Calculated properties

r²SCAN gives Na$_2$CdH$_4$ [P2$_1$/m, #11] a computed VBM–CBM gap of 4.23 eV. HSE gives hexagonal silver oxide a computed VBM–CBM gap of 0.00 eV. When Ag2O (Pn-3m) is measured, the band gap is 1.35 eV (approximate). DD-r²SCANH with spin-orbit coupling predicts that NaTaWO$_6$ [R3, #146] has a computed VBM–CBM gap of 6.69 eV. HSEsol predicts that Li$_3$LuO$_3$ [R$\bar{3}$, #148] has a computed VBM–CBM gap of 6.29 eV. HSE predicts that CaPtF$_4$ [I4/mcm, #140] has a computed VBM–CBM gap of 3.90 eV. r²SCAN predicts that CdSbO$_2$F [Pnma, #62] has a computed VBM–CBM gap of 2.53 eV. HSE predicts that CuInI2 [I4/mcm] has a computed VBM–CBM gap of 0.91 eV. HSE predicts that CaMgBeN$_2$ [P2$_1$/c, #14] has a computed VBM–CBM gap of 3.35 eV. HSE predicts that Ti$_2$N$_2$BrCl [Pmmn, #59] has a computed VBM–CBM gap of 1.20 eV. HSE gives thallium tetrafluoroaluminate [Cmc2$_1$, #36] a computed VBM–CBM gap of 4.88 eV. DD-r²SCANH with spin-orbit coupling gives Ba$_{12}$Cl$_5$F$_{19}$ [P$\bar{6}$2m, #189] a computed VBM–CBM gap of 9.51 eV. r²SCAN gives silver orthoborate [R32, #155] a computed VBM–CBM gap of 0.00 eV.